Relaxed structures from a DFT study of Si on Ga's site at the As core of the Frank partial of vacancy type in GaAs (F-43m)

They can include metastable forms and reference structures, such as a clean host or a free molecule. Learned potentials proposed many of the starting structures, and made any amorphous part.

The defect in the dipole's cell (As308Ga307Si, charge +1), relaxed in r2SCAN:
616
Lattice="21.3215 -21.2769 -1.8854 20.0624 21.2769 1.9412 0 0 16.0337" pbc="T T T"
Ga 26.278 -11.033 0.03
As 26.288 -8.579 0.033
Ga 28.538 -7.618 0.007
As 33.07 -7.462 0.03
Ga 7.866 -6.645 0.043
As 28.515 -5.21 0.021
Ga 24.009 -4.542 0.041
As 7.917 -4.172 0.031
Ga 30.558 -3.884 0.034
As 35.282 -3.738 0.049
Ga 10.283 -3.636 -0.028
Ga 3.354 -2.953 0.03
As 24.104 -2.109 0.039
Ga 29.545 -1.701 0.034
Ga 26.367 -1.225 0.021
As 3.499 -0.466 0.043
As 37.711 -0.356 0.049
As 19.107 -18.343 0.09
Ga 21.493 -17.577 0.093
As 21.577 -15.115 0.072
Ga 23.93 -14.331 0.06
Ga 16.942 -14.101 0.077
As 23.962 -11.87 0.05
As 16.998 -11.635 0.07
Ga 19.342 -10.947 0.065
Ga 12.428 -10.405 0.077
As 19.377 -8.498 0.063
As 12.445 -7.949 0.089
Ga 21.698 -7.752 0.053
Ga 14.813 -7.392 0.059
Ga 35.275 -6.264 0.051
As 21.709 -5.307 0.053
As 14.849 -4.959 0.06
Ga 17.195 -4.331 0.067
Ga 37.64 -2.852 0.055
As 17.25 -1.912 0.09
Ga 19.564 -1.174 0.069
Ga 12.71 -0.6 0.098
Ga 14.966 2.106 0.222
As 12.605 1.736 0.891
Ga 9.453 7.554 1.818
As 14.096 7.645 1.928
As 9.535 10.01 1.87
As 16.307 11.025 1.948
Ga 11.686 11.329 1.914
As 27.465 -11.778 2.042
Ga 29.686 -10.632 2.012
As 29.763 -8.17 2.027
Ga 25.147 -7.763 2.04
Ga 31.894 -6.789 2.038
As 25.151 -5.314 2.042
Ga 27.412 -4.39 2.025
As 31.891 -4.28 2.039
As 4.508 -3.83 2.032
Ga 6.898 -3.169 2.031
Ga 34.057 -2.937 2.046
As 27.73 -1.959 2.029
Ga 22.998 -1.248 2.048
As 7.181 -0.642 2.023
As 34.066 -0.309 2.04
Ga 4.816 0.326 2.017
Ga 31.874 0.991 2.029
As 22.99 1.179 2.045
Ga 25.299 1.952 2.032
As 4.989 2.829 1.999
As 32.156 3.475 2.021
Ga 7.386 3.658 2.038
Ga 34.54 4.03 2.023
As 25.301 4.36 2.023
As 18.542 4.523 2.044
Ga 27.647 4.927 2.02
Ga 20.831 5.305 2.026
As 7.332 6.211 1.95
As 34.649 6.517 2.012
As 27.724 7.36 2.004
As 20.846 7.744 1.992
Ga 30.102 7.863 2.007
Ga 23.162 8.481 1.996
Ga 16.346 8.586 1.959
As 30.123 10.321 1.999
As 23.188 10.925 1.981
Ga 25.528 11.604 1.988
Ga 18.615 11.867 1.963
As 25.563 14.053 1.978
As 18.638 14.322 1.954
Ga 20.979 15.106 1.966
As 21.046 17.566 1.958
As 22.687 -18.405 2.098
Ga 17.937 -17.491 2.093
As 25.107 -15.143 2.068
As 18.059 -15.012 2.08
Ga 20.418 -14.275 2.077
Ga 27.436 -14.272 2.051
As 20.475 -11.812 2.068
As 13.545 -11.336 2.071
Ga 22.809 -11.041 2.057
Ga 15.896 -10.716 2.074
As 22.838 -8.584 2.054
As 15.921 -8.264 2.075
As 8.959 -7.567 2.055
Ga 18.268 -7.622 2.068
Ga 11.309 -6.969 2.065
As 18.295 -5.185 2.073
As 11.326 -4.483 2.074
Ga 20.609 -4.453 2.061
Ga 13.734 -4.12 2.066
As 20.691 -2.016 2.063
As 13.711 -1.721 2.078
Ga 16.091 -1.082 2.083
Ga 38.951 0.454 2.051
As 16.261 1.311 2.099
Ga 18.529 2.094 2.062
Ga 14.033 5.253 2.086
As 11.593 4.686 2.443
As 12.754 1.483 3.393
As 10.854 6.837 3.657
Ga 12.884 8.265 3.904
As 12.89 10.699 3.922
As 15.148 14.246 3.942
As 17.504 17.597 3.948
As 19.97 20.878 3.948
Ga 26.266 -11.031 4.047
As 26.279 -8.575 4.047
As 12.448 -7.938 4.046
Ga 28.515 -7.587 4.024
As 33.076 -7.473 4.04
As 28.503 -5.189 4.036
Ga 24.014 -4.544 4.049
Ga 30.556 -3.881 4.04
As 35.282 -3.739 4.048
Ga 3.355 -2.957 4.028
Ga 29.544 -1.699 4.016
Ga 26.371 -1.232 4.045
As 3.507 -0.471 3.998
Ga 1.164 0.399 3.994
As 30.534 0.498 4.038
Ga 35.359 0.514 4.036
As 26.399 1.149 4.046
Ga 21.862 2.019 4.05
Ga 15.049 2.107 4.035
As 8.54 2.615 4.046
As 35.617 3.046 4.031
Ga 3.757 3.657 3.992
As 28.735 4.117 4.043
As 21.915 4.453 4.037
Ga 31.123 4.478 4.038
Ga 24.223 5.192 4.043
Ga 17.428 5.349 4.039
As 31.209 6.937 4.017
Ga 33.573 7.48 4.019
As 24.271 7.622 4.001
As 17.437 7.78 3.985
Ga 26.611 8.276 3.987
Ga 19.737 8.588 3.996
As 26.641 10.71 3.986
As 19.748 11.035 3.974
Ga 29.015 11.248 4
Ga 15.13 11.768 3.951
Ga 22.076 11.798 3.983
As 22.121 14.255 3.972
Ga 24.475 14.97 3.983
Ga 17.467 15.128 3.956
Ga 19.872 18.4 3.957
As 19.109 -18.344 4.1
Ga 21.496 -17.582 4.104
As 21.575 -15.119 4.084
Ga 23.926 -14.338 4.076
Ga 16.94 -14.106 4.082
As 23.956 -11.874 4.063
As 16.998 -11.641 4.075
Ga 19.343 -10.949 4.073
Ga 12.435 -10.393 4.06
As 19.379 -8.499 4.07
Ga 21.701 -7.754 4.06
Ga 14.811 -7.369 4.085
Ga 7.857 -6.638 4.059
Ga 35.276 -6.265 4.056
As 21.712 -5.309 4.062
As 14.838 -4.929 4.097
Ga 17.19 -4.326 4.078
As 7.899 -4.162 4.063
Ga 37.639 -2.851 4.062
As 24.105 -2.111 4.054
As 17.248 -1.906 4.071
Ga 19.562 -1.166 4.058
Ga 12.709 -0.803 4.14
As 37.71 -0.354 4.053
As 19.561 1.265 4.094
As 15.16 4.501 4.077
Ga 10.267 -3.645 4.179
Ga 8.249 0.107 4.152
Ga 11.007 3.053 4.22
As 10.352 -1.223 4.819
Ga 28.614 1.827 4.8
Ga 9.551 7.324 5.787
As 9.599 9.87 5.83
As 7.34 6.152 5.901
As 13.991 7.527 5.937
Ga 11.686 11.307 5.924
Ga 27.482 -14.303 6.046
As 27.483 -11.8 6.035
Ga 29.711 -10.669 5.956
As 29.775 -8.193 6.001
Ga 31.893 -6.784 6.036
Ga 27.414 -4.385 6.046
As 31.891 -4.272 6.044
As 4.468 -3.848 6.042
As 27.75 -1.956 6.046
As 34.127 -0.339 6.048
Ga 4.664 0.341 6.031
Ga 31.934 0.87 6.039
Ga 25.223 1.912 6.04
As 4.952 2.824 6
As 32.153 3.411 6.03
Ga 7.367 3.609 6.025
Ga 34.526 4.02 6.034
As 25.341 4.341 6.029
Ga 27.671 5.061 6.025
Ga 20.805 5.294 6.039
As 34.646 6.509 6.026
As 27.709 7.458 6.012
As 20.855 7.735 5.997
Ga 30.105 7.883 6.015
Ga 16.25 8.519 5.979
Ga 23.169 8.481 6.002
As 30.131 10.337 6.007
As 23.187 10.923 5.989
As 16.282 10.98 5.961
Ga 25.532 11.585 5.996
Ga 18.593 11.845 5.974
As 25.561 14.039 5.99
As 18.628 14.307 5.963
Ga 20.971 15.097 5.972
As 21.045 17.561 5.962
As 22.691 -18.405 6.114
Ga 17.936 -17.49 6.102
As 25.129 -15.145 6.074
As 18.055 -15.01 6.089
Ga 20.412 -14.275 6.085
As 20.473 -11.812 6.077
As 13.535 -11.316 6.078
Ga 22.806 -11.039 6.067
Ga 15.895 -10.728 6.079
As 22.838 -8.582 6.064
As 15.922 -8.282 6.077
Ga 25.146 -7.757 6.052
As 8.971 -7.573 6.061
Ga 18.266 -7.627 6.075
Ga 11.356 -7.093 6.077
As 25.152 -5.309 6.054
As 18.291 -5.192 6.078
As 11.41 -4.663 6.086
Ga 20.604 -4.459 6.066
Ga 13.744 -4.01 6.105
Ga 6.834 -3.168 6.065
Ga 34.072 -2.952 6.053
As 20.662 -2.024 6.069
Ga 22.974 -1.258 6.056
Ga 16.205 -1.034 6.09
As 6.922 -0.636 6.084
Ga 38.96 0.452 6.058
As 22.943 1.168 6.051
As 16.054 1.369 6.143
Ga 18.388 2.11 6.082
As 18.501 4.536 6.066
Ga 13.898 5.084 6.066
As 13.854 -1.562 6.153
As 12.092 3.453 6.344
As 10.381 -1.186 7.345
Ga 28.614 1.828 7.273
As 10.704 6.853 7.839
Ga 12.825 8.201 7.934
As 12.874 10.66 7.934
Ga 26.281 -11.033 8.042
As 26.29 -8.578 8.049
Ga 28.542 -7.623 8.026
As 33.07 -7.457 8.047
As 28.518 -5.214 8.04
As 7.914 -4.169 8.049
Ga 10.277 -3.619 7.987
Ga 3.353 -2.955 8.047
Ga 26.368 -1.227 8.038
Ga 8.333 0.204 7.963
Ga 1.161 0.399 8.035
As 30.533 0.497 8.038
As 26.4 1.153 8.034
As 8.583 2.822 8.045
As 35.618 3.043 8.038
Ga 3.764 3.657 8.004
As 28.736 4.123 8.012
As 21.916 4.451 8.039
Ga 31.125 4.48 8.018
Ga 24.223 5.191 8.014
As 31.209 6.939 8.018
Ga 33.569 7.494 8.024
As 24.267 7.622 8.012
As 17.444 7.78 7.979
Ga 26.608 8.273 8.033
Ga 19.74 8.585 7.991
As 26.637 10.707 8.012
As 19.748 11.031 7.98
Ga 29.009 11.247 8.01
Ga 15.11 11.758 7.956
Ga 22.073 11.793 7.99
As 15.142 14.243 7.951
As 22.11 14.247 7.98
Ga 24.459 14.958 7.987
Ga 17.464 15.128 7.963
As 17.506 17.599 7.955
Ga 19.879 18.403 7.964
As 19.997 20.881 7.955
As 19.108 -18.343 8.109
Ga 21.494 -17.578 8.112
As 21.576 -15.116 8.088
Ga 23.929 -14.333 8.073
Ga 16.942 -14.101 8.093
As 23.965 -11.872 8.066
As 16.998 -11.635 8.087
Ga 19.343 -10.948 8.081
Ga 12.428 -10.404 8.094
As 19.378 -8.498 8.079
As 12.445 -7.948 8.106
Ga 21.699 -7.752 8.069
Ga 14.812 -7.389 8.077
Ga 7.864 -6.641 8.06
Ga 35.275 -6.262 8.067
As 21.709 -5.307 8.07
As 14.847 -4.955 8.081
Ga 24.01 -4.542 8.058
Ga 17.193 -4.328 8.084
Ga 30.559 -3.885 8.052
As 35.282 -3.736 8.066
Ga 37.641 -2.851 8.072
As 24.104 -2.109 8.056
As 17.247 -1.908 8.107
Ga 29.546 -1.702 8.052
Ga 19.562 -1.171 8.086
Ga 12.694 -0.585 8.121
As 3.498 -0.469 8.06
As 37.713 -0.355 8.065
Ga 35.361 0.511 8.061
As 19.566 1.26 8.055
Ga 21.864 2.018 8.056
As 15.104 4.52 8.113
Ga 17.383 5.35 8.076
Ga 14.944 2.119 8.24
Ga 10.721 4.341 8.151
As 12.583 1.752 8.906
Ga 9.462 7.57 9.79
As 14.092 7.654 9.937
As 9.532 10.025 9.889
Ga 11.683 11.335 9.925
Ga 27.436 -14.274 10.034
Ga 29.688 -10.637 10.035
Ga 27.413 -4.391 10.043
As 4.505 -3.832 10.05
As 27.731 -1.96 10.046
As 7.174 -0.649 10.041
Ga 4.813 0.32 10.038
Ga 31.874 0.991 10.046
Ga 25.298 1.953 10.048
As 4.969 2.822 10.026
As 32.156 3.474 10.037
Ga 7.368 3.619 10.027
Ga 34.541 4.03 10.04
As 25.301 4.36 10.037
Ga 27.647 4.927 10.035
Ga 20.82 5.305 10.042
As 7.351 6.191 9.951
As 34.649 6.517 10.029
As 27.723 7.361 10.021
As 20.842 7.743 10.008
Ga 30.102 7.864 10.024
Ga 23.158 8.48 10.013
Ga 16.337 8.587 9.977
As 30.122 10.322 10.015
As 23.186 10.924 9.998
As 16.307 11.026 9.965
Ga 25.526 11.605 10.005
Ga 18.614 11.867 9.98
As 25.561 14.053 9.994
As 18.637 14.322 9.971
Ga 20.977 15.105 9.982
As 21.045 17.565 9.975
As 22.687 -18.405 10.122
Ga 17.937 -17.491 10.111
As 25.107 -15.143 10.081
As 18.059 -15.012 10.097
Ga 20.418 -14.275 10.094
As 20.475 -11.813 10.084
As 27.466 -11.779 10.054
As 13.545 -11.336 10.087
Ga 22.809 -11.041 10.072
Ga 15.896 -10.716 10.09
As 22.839 -8.584 10.07
As 15.921 -8.265 10.091
As 29.765 -8.173 10.052
Ga 25.148 -7.764 10.056
As 8.958 -7.566 10.072
Ga 18.268 -7.622 10.084
Ga 11.308 -6.966 10.081
Ga 31.895 -6.789 10.058
As 25.152 -5.314 10.058
As 18.296 -5.185 10.088
As 11.324 -4.48 10.086
Ga 20.609 -4.453 10.076
As 31.892 -4.28 10.058
Ga 13.731 -4.111 10.085
Ga 6.893 -3.166 10.051
Ga 34.057 -2.937 10.064
As 20.691 -2.016 10.078
As 13.706 -1.712 10.095
Ga 22.998 -1.248 10.064
Ga 16.086 -1.077 10.099
As 34.067 -0.309 10.057
Ga 38.952 0.454 10.069
As 22.989 1.179 10.061
As 16.252 1.316 10.109
Ga 18.521 2.096 10.079
As 18.527 4.526 10.061
Ga 13.989 5.262 10.14
As 11.565 4.75 10.551
As 12.737 1.513 11.433
As 10.847 6.886 11.665
Ga 12.891 8.285 11.911
As 12.889 10.714 11.937
Ga 28.515 -7.587 12.045
Ga 3.356 -2.956 12.046
Ga 29.544 -1.699 12.034
As 3.508 -0.47 12.021
Ga 1.165 0.399 12.015
Ga 15.048 2.107 12.049
As 35.617 3.046 12.049
Ga 3.756 3.657 12.015
As 21.917 4.453 12.049
As 31.209 6.937 12.033
Ga 33.573 7.48 12.036
As 24.271 7.623 12.017
As 17.435 7.78 12.002
Ga 26.611 8.276 12.003
Ga 19.735 8.587 12.014
As 26.641 10.711 12.003
As 19.748 11.035 11.991
Ga 29.015 11.25 12.016
Ga 15.132 11.774 11.966
Ga 22.075 11.798 12
As 15.149 14.25 11.959
As 22.12 14.255 11.989
Ga 24.473 14.97 12
Ga 17.468 15.13 11.973
As 17.504 17.599 11.965
Ga 19.873 18.401 11.975
As 19.972 20.878 11.967
As 19.108 -18.344 12.119
Ga 21.494 -17.581 12.123
As 21.576 -15.118 12.101
Ga 23.927 -14.335 12.089
Ga 16.94 -14.106 12.099
As 23.955 -11.873 12.079
As 16.998 -11.641 12.091
Ga 26.266 -11.033 12.06
Ga 19.343 -10.949 12.089
Ga 12.435 -10.393 12.076
As 26.28 -8.577 12.063
As 19.379 -8.499 12.086
As 12.448 -7.938 12.061
Ga 21.701 -7.754 12.076
As 33.076 -7.475 12.061
Ga 14.812 -7.37 12.101
Ga 7.857 -6.638 12.076
Ga 35.276 -6.265 12.074
As 21.712 -5.309 12.077
As 28.502 -5.189 12.055
As 14.839 -4.93 12.11
Ga 24.014 -4.544 12.065
Ga 17.19 -4.326 12.093
As 7.9 -4.161 12.08
Ga 30.556 -3.881 12.058
As 35.282 -3.739 12.066
Ga 37.639 -2.851 12.08
As 24.106 -2.111 12.069
As 17.249 -1.907 12.082
Ga 19.563 -1.167 12.072
Ga 26.371 -1.231 12.061
As 37.71 -0.355 12.07
As 30.534 0.498 12.055
Ga 35.359 0.514 12.053
As 26.399 1.149 12.061
As 19.561 1.264 12.107
Ga 21.862 2.019 12.065
As 8.548 2.62 12.061
As 28.735 4.117 12.059
As 15.156 4.5 12.107
Ga 31.123 4.478 12.053
Ga 24.224 5.193 12.057
Ga 17.425 5.348 12.066
Ga 10.268 -3.647 12.191
Ga 12.708 -0.786 12.153
Ga 8.251 0.111 12.163
Ga 11.004 3.113 12.274
As 10.354 -1.225 12.828
Ga 28.614 1.827 12.816
Ga 9.535 7.308 13.766
As 7.32 6.172 13.904
As 13.991 7.532 13.946
As 9.602 9.855 13.859
Ga 11.686 11.306 13.941
Ga 29.71 -10.673 13.975
As 29.775 -8.196 14.021
As 4.971 2.83 14.026
As 32.153 3.411 14.046
Ga 7.386 3.648 14.014
As 25.342 4.342 14.044
Ga 27.672 5.061 14.041
As 34.647 6.509 14.042
As 27.709 7.459 14.028
As 20.859 7.736 14.013
Ga 30.105 7.883 14.031
Ga 16.257 8.524 13.997
Ga 23.171 8.482 14.019
As 30.131 10.337 14.023
As 23.189 10.924 14.006
As 16.282 10.983 13.977
Ga 25.533 11.586 14.013
Ga 18.595 11.846 13.991
As 25.561 14.04 14.007
As 18.628 14.308 13.98
Ga 20.971 15.098 13.989
As 21.045 17.561 13.98
As 22.695 -18.403 14.131
Ga 17.934 -17.49 14.119
As 25.127 -15.141 14.091
As 18.056 -15.01 14.106
Ga 20.413 -14.274 14.102
Ga 27.474 -14.294 14.064
As 20.473 -11.811 14.094
As 27.479 -11.795 14.053
As 13.535 -11.316 14.094
Ga 22.805 -11.038 14.084
Ga 15.895 -10.729 14.095
As 22.837 -8.582 14.081
As 15.923 -8.284 14.093
Ga 25.145 -7.759 14.068
As 8.973 -7.574 14.077
Ga 18.267 -7.628 14.091
Ga 11.358 -7.096 14.093
Ga 31.892 -6.785 14.055
As 25.151 -5.31 14.071
As 18.292 -5.193 14.093
As 11.412 -4.666 14.098
Ga 20.605 -4.459 14.082
Ga 27.411 -4.382 14.063
As 31.891 -4.273 14.063
Ga 13.747 -4.013 14.118
As 4.472 -3.844 14.059
Ga 6.84 -3.167 14.082
Ga 34.072 -2.953 14.071
As 20.663 -2.025 14.084
As 27.748 -1.954 14.062
Ga 22.975 -1.259 14.072
Ga 16.211 -1.04 14.104
As 6.931 -0.623 14.104
As 34.126 -0.339 14.065
Ga 4.669 0.347 14.052
Ga 38.959 0.452 14.076
Ga 31.934 0.871 14.056
As 22.944 1.168 14.067
Ga 25.224 1.912 14.055
Ga 18.395 2.108 14.097
Ga 34.525 4.02 14.051
As 18.518 4.533 14.078
Ga 13.912 5.097 14.101
Ga 20.818 5.294 14.054
As 13.86 -1.565 14.159
As 16.061 1.363 14.153
As 12.064 3.489 14.453
Ga 28.614 1.829 15.289
As 10.401 -1.202 15.353
As 10.65 6.814 15.856
Ga 8.373 0.166 15.981
Ga 3.769 3.662 16.021
As 28.735 4.124 16.029
Ga 31.124 4.48 16.035
Ga 24.229 5.191 16.031
As 31.209 6.939 16.034
Ga 33.569 7.494 16.04
As 24.27 7.622 16.029
As 17.451 7.78 15.995
Ga 12.852 8.183 15.957
Ga 26.61 8.273 16.049
Ga 19.747 8.587 16.007
As 12.866 10.647 15.953
As 26.638 10.707 16.029
As 19.751 11.033 15.996
Ga 29.01 11.246 16.026
Ga 15.109 11.752 15.974
Ga 22.077 11.795 16.006
As 15.141 14.238 15.968
As 22.113 14.25 15.997
Ga 24.462 14.96 16.004
Ga 17.463 15.126 15.98
As 17.505 17.598 15.972
Ga 19.879 18.403 15.982
As 19.995 20.881 15.974
Ga 1.16 0.401 16.052
As 30.533 0.498 16.054
Ga 35.359 0.512 16.078
As 26.4 1.155 16.05
As 19.571 1.257 16.071
Ga 21.868 2.017 16.073
As 8.643 2.924 16.068
As 35.617 3.043 16.055
As 15.145 4.507 16.112
As 21.924 4.451 16.056
Ga 17.416 5.352 16.088
Si 10.715 4.408 16.171
